Computed values

RPBE + transition-state theory with r²SCAN vibrations run on Al3Ni [Pnma], 0.2 at% Ni above stoichiometry (remark: the same calculation in r2SCAN missed its lab check on diffusion in compounds; leaves out a mechanism that could be faster; a lower path may exist) finished: Arrhenius activation energy at 300 °C of the net-transport (not tracer) diffusivity of Ni (along a) = 1.60 eV, log10 of the net-transport (not tracer) diffusivity of Ni in cm²/s at 100 °C (along a) = -24.5, log10 of the net-transport (not tracer) diffusivity of Ni in cm²/s at 300 °C (along a) = -16.9, log10 of the net-transport (not tracer) diffusivity of Ni in cm²/s at 400 °C (along a) = -14.8
RPBE + transition-state theory with r²SCAN vibrations run on dinickel silicide (Ni2Si) [Pnma], 0.2 at% Si above stoichiometry (remark: the same calculation in r2SCAN missed its lab check on diffusion in compounds; a lower path may exist) finished: Arrhenius activation energy at 300 °C of the net-transport (not tracer) diffusivity of Ni (along a) = 1.19 eV, log10 of the net-transport (not tracer) diffusivity of Ni in cm²/s at 100 °C (along a) = -20.0, log10 of the net-transport (not tracer) diffusivity of Ni in cm²/s at 300 °C (along a) = -14.3, log10 of the net-transport (not tracer) diffusivity of Ni in cm²/s at 400 °C (along a) = -12.8